| formula | symmetry | method | n-type DOS effective mass [m0] | effective density of states at the conduction band edge at room temperature [per cm³] | energy difference between the first and second conduction bands [eV] | hole effective mass m$_{h}$* [m0] | hole density-of-states effective mass [m0] | VB effective density of states at room temperature [per cm³] |
|---|---|---|---|---|---|---|---|---|
| monoclinic TlPmSe$_{2}$O$_{6}$ | C2/c, no. 15 | r2SCAN | 2.1 | 7.5e+19 | 0.21 | 2.5 | 6.2 | 3.9e+20 |